- Tl₃Sc₂USe₆ [C2/m, #12]: r2SCAN+rVV10 shifted to the HSE06 gap refractive index n (λ → ∞) 3.01, ε∞ 9.07, index of refraction n for 589 nm light 2.50, long-wavelength Δn 0.101, birefringence at 589 nm 0.628, direct absorption onset at α = 1 μm⁻¹ 1.36 eV